First-principles data

Calculations on gaseous GeCl2(NH2)2 (name: diaminodichlorogermane) with ωB97X-D3(BJ) yield a Hirshfeld charge of the germanium atom of 0.48 e, a Hirshfeld partial charge on each chlorine atom of -0.17 e and a Hirshfeld charge on each NH2 ligand of -0.07 e.
Calculations on gaseous GeH(OMe)⁺ (doublet, cation of: hydrido(methoxo)germanium) with ωB97X-D3(BJ) yield a Hirshfeld charge of the germanium atom of 0.82 e, a Hirshfeld charge on the terminal H atom bonded to the central Ge of 0.07 e, a Hirshfeld charge on the methoxy ligand of 0.10 e, a Hirshfeld spin on Ge of 0.61, a Hirshfeld spin population on the terminal H atom bonded to the central Ge of 0.20 and a Hirshfeld spin population of the methoxide ligand of 0.19.
With ωB97X-D3(BJ), we obtain for gaseous GeMe3Br⁻ (doublet, in loosely held pieces, anion of: bromotrimethylgermane) (remark: the ion is at best metastable) a Hirshfeld charge of the germanium atom of 0.23 e, a Hirshfeld charge of the bromine atom of -0.76 e, a Hirshfeld spin on Ge of 0.71 and a Hirshfeld spin on Br of 0.00.
With ωB97X-D3(BJ), we obtain for gaseous GeN⁺ (triplet, cation of: germanium mononitride) a Hirshfeld charge of the germanium atom of 1.01 e, a Hirshfeld charge of the nitrogen atom of -0.01 e, a Hirshfeld spin on Ge of 0.29 and a Hirshfeld spin on N of 1.71.